Calculated properties

With r²SCANh, we obtain for Y8AgIn7O24 in P-1, no. 2 a theoretical band gap with SOC of 1.53 eV and a formation energy with respect to competing phases of 64 meV per atom. With r²SCANh, we obtain for Cd16Be3SnS20 in I-4, no. 82 a theoretical band gap with SOC of 1.29 eV, a density of 4.56 g/cm^3 and a formation energy with respect to competing phases of 59 meV per atom.